Computed values

According to DFT (r2SCAN), the Ru-decorated bcc Mo Σ11(113)[1-10] symmetric tilt GB (substitutional at Mo site, 1.01 solute atoms/nm²) has a shortest Ru-Mo distance of 2.45 Å, a Bader charge of the Ru solute of -1.00 e and an expansion normal to the boundary, relative to the clean one of -0.02 Å. At the r2SCAN+rVV10 on rescaled rev-vdW-DF2 geometries level, diffusion of subsurface H toward the Pt(111) surface (initial state: most stable site 2.15–4.3 Å deep, final state: most stable subsurface site down to 2.15 Å, moving atom: the most weakly adsorbed of 5 H per cell (10.6 nm⁻²), others remain adsorbed) (remark: not checked against measurements) shows an overall barrier (without zero-point energy) of 0.07 eV. According to r2SCAN on HSE06 geometries, an As_N-F_N pair in wurtzite gallium nitride (space group P6_3mc, #186) (charge +1, spin 1/2, about C1 symmetry, nucleus: Ga with 3 N at 1.93 to 1.94 Å and 1 As at 2.31 Å, 3.69 Å from the atom with the most spin) (remark: this charge is never the stable one; the isotropic part lacks core polarization; in a test radical the isotropic part was over 25% off the all-electron value) has an isotropic ⁶⁹Ga hyperfine coupling a of 45.2 MHz and an axial ⁶⁹Ga hyperfine coupling b (A∥ = a + 2b) of 3.10 MHz. According to PBEsol ΔSCF on r2SCAN geometries, Si on In's site next to Ti on In's site in bixbyite In2O3 (space group Ia-3) (charge +2, on the In site with 6 O at 2.13 to 2.23 Å, atom: Ti with 6 O at 1.85 to 2.35 Å, part of the defect) (remark: such values missed their lab check, which had only other elements) has a core-level Ti 2p binding-energy shift (relative to Ti on In's site at charge +1) of 0.10 eV. According to HISS, N on Si's site near the interface of pseudomorphic Si0.75Ge0.25 on Si(001) (7.2 Å into the Si from interface 1, at a site bonded to 4 Si) (remark: one site in one model; the same calculation in HSE06 missed its lab check) has an effective correlation energy U (charge 0) of 0.71 eV. According to r2SCAN ΔSCF on r2SCAN+rVV10 geometries, a Cl atom (bonded to Al of the surface) of reacted SiHCl3 (split into Cl2HSi (on O) and Cl (on Al)) on amorphous Al2O3 with 7.2 F per nm² (coverage 0.90 per nm²) (remark: its lab check passed, but had no case like this; one small patch, and a learned potential made the glass; the surface is metastable, as it has a lower form; other products may be lower) has a core-level Cl 2p3/2 binding energy (from the vacuum level of the adsorbate-free surface, calibrated to one measured line) of 204.72 eV. According to r2SCAN+rVV10, Eu-substituted polar orthorhombic HfO2 with Eu on 6.25% of cation sites and 1.56% of the O sites vacant to compensate it (stress-free, one Hf30Eu2O63 SQS, homogeneous ferroelectric reversal along the tetragonal-mediated path) (remark: the tetragonal structure is distorted; 4f levels left out) has a volume per cation site (at the transition state) of 33.66 Å³ and a theoretical band gap (at the transition state) of 4.3 eV. According to HISS, an As_Si-H_i pair in 4H-silicon carbide (space group P6_3mc, #186) (quasi-cubic (k) Si site, total magnetic moment 0 μB for q = +2 and 1 μB for q = +1, metastable configuration for q = +2) (remark: one charge is never the lowest (negative U); the pair isn't bound at some charges; the carrier changes its orbital on the way; one vibration describes it poorly; such barriers missed their lab check, and real ones can be far lower) has a classical capture barrier from the configuration-coordinate curves (hole capture at charge +1) of 0.33 eV. At the r2SCAN+rVV10 level, the reaction Sc* + THF(g) → Sc(THF)* at a top Sc atom (originally bonded to 5 F) on ScF3(100) at its fivefold site (1.62 nm² cell) (remark: not checked against measurements; includes a rearrangement of the surface) shows a reaction energy of the ligand's uptake of -1.84 eV. According to DFT (PBEsol), the Σ51 (551)[1-10] symmetric tilt grain boundary in fcc Cu (tension normal to the boundary at 0 K, lateral lattice fixed, 48-site bicrystal, minimum width 2.5 Å, boundary spacing 12 Å, 450 eV cutoff) (remark: not checked against measurements; a rearranged structure's, as its atoms slid first; usually a few % past an instability) has an ideal tensile strength (the highest normal stress) of 20.8 GPa. According to transition-state theory on rev-vdW-DF2 with r2SCAN+rVV10's prefactor, an isolated Re adatom on the clean (010) surface of NiSi (space group Pnma, shortest axis b) (remark: the same calculation in r2SCAN+rVV10 missed its lab check on barriers; probably depends on the cell's size; the thin slab distorts; the surface is metastable, as it has a lower form) has a rate per path of hopping in the easiest direction (25 °C) of 1.5e-30 s⁻¹, a rate per path of hopping in the easiest direction (100 °C) of 5.6e-22 s⁻¹, a rate per path of hopping in the easiest direction (250 °C) of 3.3e-12 s⁻¹ and a rate per path of hopping in the easiest direction (400 °C) of 8.5e-07 s⁻¹. According to hybrid DFT (HSE06), polar orthorhombic (Pca21) ZrO2 with Se on 3.12% of the anion sites (stress-free, Zr32O62Se2 cell, single domain, axis 1 the long one and 3 along the polarization as counted from fluorite) (remark: not checked against measurements) has a piezoelectric constant e33 of -1.50 C/m², a piezoelectric constant e31 of -1.84 C/m², a piezoelectric constant e32 of -2.27 C/m², a piezoelectric constant e15 of -0.32 C/m² and a piezoelectric constant e24 of 0.59 C/m².